First-principles data

Task: estimate the GGA-PBEsol result for a Pd dopant on a Cu site (PdCu) (site 1 of 2) in enargite-type Cu$_3$PSe$_4$ (1 in 12).
Answer: ΔE$_{sub}$ 0.42 eV

Q: What does r2SCAN-L give for a W dopant on a vanadium site ($\mathrm{W_{V}}$) (site 1 of 2) in V$_3$Mo$_5$ in P4/mmm, #123 (1 in 12) (remark: doubtful: it includes the strain energy of another functional's geometry)?
A: The ΔE$_{sub}$ is 0.22 eV.

Q: What does r²SCAN give for In substituting for Sc in Y4ScS4 in I4/m (1 in 4)?
A: The ΔE$_{sub}$ is 2.05 eV.

Task: estimate the HSE result for P substituting for Se (7-fold site) in Rb2SrSn2Se4 in C2/m (1 in 12).
Answer: ΔE$_{sub}$ 2.42 eV